Calculated properties

Within DFT-r2SCAN, an O atom (bonded to 1 In, 1 Ga and 2 Zn; 3.17 Å from the defect) at an O vacancy holding two H (charge 0; as two H on metals; the missing O was bonded to 1 In, 2 Ga and 1 Zn; nearest metals Zn at 1.9 Å, Ga at 2.0 Å, In at 2.2 Å, Ga at 3.0 Å and Ga at 3.2 Å) in amorphous In-Ga-Zn-O (In:Ga:Zn = 1:2:1) (remark: not checked against measurements; a learned potential made the glass; includes a lasting rearrangement of the glass; with the core hole its sign may differ) is found to have an O 1s BE shift (initial state only) vs. mean O BE of the defect-free film of -0.40 eV and a ΔEB(O 1s, initial state) with respect to the same site in the defect-free cell of -0.12 eV.
an isolated neutral He–Cd atom pair (lowest-energy state found, μ > 0 for Cd(δ+) polarity) was studied in scalar-relativistic r2SCAN, where its dipole moment at R = 1.3 Å equals -3.94 D, its dipole moment at R = 1.4 Å equals -3.62 D, its dipole moment at R = 1.5 Å equals -3.28 D, its dipole moment at R = 1.6 Å equals -2.94 D, its dipole moment at R = 1.8 Å equals -2.30 D and its dipole moment at R = 2 Å equals -1.72 D.
Within ωB97M-V/SMD//B3LYP-D4, the SiH2(SiH3)-SiH3 + ClO⁻ reaction in water (Si–Si bond oxidation, silicon cluster model) (reactants plus 3 explicit H2O, etchant conc. 1 M, multistep oxidative route) (remark: this method missed its lab check) is found to have a gas-phase electronic component of the free-energy barrier at 25 °C of -63.4 kJ/mol, a continuum solvation correction ΔΔG_solv to the free-energy barrier at 25 °C of 61.9 kJ/mol, a ΔZPVE term in ΔG‡ (25 °C) of 7.1 kJ/mol, a thermal enthalpy contribution to ΔG‡ at 25 °C of -0.7 kJ/mol and a −TΔS contribution to ΔG‡ at 25 °C of 55.2 kJ/mol.
Within DFT-PBEsol, polar Pca2₁ Hf0.5Zr0.5O2 containing Mg on 3.12% of cation sites together with compensating O-site vacancies on 1.56% of O sites (biaxially strained (+1%) (111) film, single Zr16Hf15MgO63 SQS, coherent polarization reversal through the tetragonal structure) (remark: not checked against measurements; the tetragonal structure is distorted) is found to have a ΔEsw (switching barrier) of 40.5 meV per formula unit, a ΔE between final and initial polarization states, E_final − E_initial, with dopants kept on their original sites of 7.3 meV per formula unit and a switched charge density along c divided by two (Ps) of 47.9 μC/cm².
pseudomorphic Ti on Ta(100) was studied in DFT-PBEsol (remark: the same calculation in r2SCAN+rVV10 missed its lab check on wetting), where its differential formation energy per atom of monolayer 1, unstrained bulk metal reference (wetting if negative) equals -0.61 eV, its energy per atom to add ML 2, referenced to strain-free bulk metal equals 0.21 eV, its energy per atom to add ML 3, referenced to strain-free bulk metal equals 0.10 eV, its change in surface energy on adding the first monolayer, relative to the bulk metal equals -0.91 J/m^2, its Eb(1 ML) = (E_slab + N E_atom − EML/slab)/N equals 6.44 eV and its energy per atom to bury the first monolayer beneath the top substrate layer equals 0.80 eV.
An O atom (bonded to 1 In and 3 Zn; to 2 In and 2 Zn without the defect; 3.83 Å from the defect) at an O vacancy holding two H (charge 0; as two H on metals; the missing O was bonded to 1 In and 3 Zn; nearest metals Zn at 1.8 Å, In at 2.1 Å, Zn at 2.1 Å, Zn at 2.6 Å and Zn at 3.5 Å) in amorphous In-Ga-Zn-O (In:Ga:Zn = 1:1:2) was studied in DFT-r2SCAN (remark: not checked against measurements; a learned potential made the glass; with the core hole its sign may differ), where its O 1s BE shift (initial state only) vs. mean O BE of the defect-free film equals -0.16 eV and its ΔEB(O 1s, initial state) with respect to the same site in the defect-free cell equals 0.16 eV.
Within RPBE on r2SCAN geometries, W on Cu's site in Cu (Fm-3m) (remark: not checked against measurements) is found to have a heat of solution of W from bulk tungsten of 2.15 eV.
gaseous GeH3(OH) (name: hydroxygermane) was studied in PBE0-D3(BJ)//ωB97X-D3(BJ) (remark: not checked against measurements), where its vertical ionization energy equals 10.83 eV and its first adiabatic ionization energy equals 10.46 eV.
Tricarbonyl(trimethylenemethane)ruthenium adsorbed on a full inhibitor layer of butanoic acid (bound by nPrCOOH + OH* → C4H7O2* + H2O; 0.7 per nm²) on methylated a-SiO2 (SiOCH model) with 2.8 Si-CH3 and 1.4 OH per nm² (slab cell with a surface area of 1.45 nm²) was studied in ωB97M-V//r2SCAN+rVV10 (remark: not checked against measurements; one patch of a glass that a learned potential made; the slab may have a lower form), where its molecular adsorption energy, E(surface + molecule) − E(surface) − E(molecule) equals -0.59 eV.
Within PBE0-D3(BJ)/SMD//B3LYP-D4 with no outer waters, the aqueous conversion of [TaO(NH3)(OH)3(H2O)] (distorted octahedral, singlet) to [Ta(NH3)(OH)5] (octahedral, singlet) (atom balance closed with H2O(liq)) (remark: not checked against measurements) is found to have a standard Gibbs energy change (ΔG°, 25 °C) of -6.6 kJ/mol.
Within rev-vdW-DF2, interstitial carbon just below the iridium (100) surface (1.7 × 10¹⁴ C atoms/cm², most stable position down to a depth of 2.15 Å) (remark: the real surface reconstructs, unlike this one) is found to have a height of C relative to the top atomic plane of the clean surface of -0.93 Å, a nearest C–Ir separation of 1.88 Å and a net charge on carbon (Bader partitioning) of -0.41 e.
Within transition-state theory on r2SCAN+rVV10 with PBEsol's prefactor, a single Cu adatom on one layer of pseudomorphic Ni on Ru(0001) (remark: not checked against measurements; the added element's arrangement is assumed) is found to have a Γ_hop per path in the easiest direction at 25 °C of 8.5e+10 s⁻¹.
an isolated pair of neutral N and Al atoms (lowest electronic state found, head-on collision, by centre-of-mass energy) was studied in scalar-relativistic CCSD(T) (remark: not checked against measurements), where its r_min(E = 1 eV) equals 1.359 Å, its r_min(E = 3 eV) equals 1.287 Å, its r_min(E = 10 eV) equals 1.145 Å, its r_min(E = 30 eV) equals 0.949 Å, its r_min(E = 100 eV) equals 0.675 Å and its r_min(E = 300 eV) equals 0.4728 Å.
Within r2SCAN on r2SCAN+rVV10 geometries, reacted HI (split into I (on Mo) and H (on Mo)) on bare Mo(110) (coverage 0.89 per nm²) (remark: other products may be lower) is found to have an electron work function (EWF) with adsorbate of 4.40 eV.
Within r2SCAN+rVV10, R-stacked bilayer WSe2 sliding from the AbA BcB to the AbA CaC configuration (-2% in-plane biaxial strain, sites labeled bottom to top, uppercase for anions and lowercase for cations) (remark: this method missed its lab check) is found to have a shear domain-wall width w from the Frenkel-Kontorova (FK) model of 4.83 nm.
Within LDA on r2SCAN+rVV10 geometries, an isolated slab with 5 metal-atom layers built from bulk P21/c HfO2 in the (-111) orientation (4 O replaced by NH on each surface per 44 Å² cell) (remark: not checked against measurements; sensitive to the arrangement of H) is found to have an absolute vacuum-level difference between the two surfaces of 0.00 eV.